formula	system	functional	remark	result
α-cristobalite SiO₂(101) with a single-silanol density of 4.9 × 10^14 cm⁻²	etch step (*O)SiF3 + HF(g) → *OH + SiF4(g) (HF breaking the last Si-O back bond; once the site has reacted with 2 HF), 1.63 nm² surface cell	HSE06-D3(BJ)//r2SCAN+rVV10	not checked against measurements	binding energy of the reactant on the surface before reaction (negative if bound) -0.64 eV; energy of the separated products relative to the separated reactants -0.04 eV; most favorable ΔEr among the sites examined, with reactants and products both at infinite separation -0.11 eV; final-state energy before desorption, relative to the separated reactants -0.31 eV; desorption energy of the volatile product 0.27 eV
otherwise H-covered Si(001)-2×1 with rebonded SB steps	reaction SiH3Cl(g) → SiH3* + Cl* (dissociative adsorption) at the two atoms of the upper terrace's last dimer (bare Si and bare Si), 4.73 nm² cell	rev-vdW-DF2//r2SCAN+rVV10	not checked against measurements	pre-reaction adsorption energy, negative when bound -0.31 eV; reaction energy ΔE, separated reactants → product -2.18 eV